According to r²SCAN+rVV10, RuO4 (C2/c) (at 2 GPa) has a mean atomic volume of 13.1 A^3/atom.

At the DFT-LDA level, HgAg3 (Pm-3m) shows a theoretical bandgap of 0.00 eV.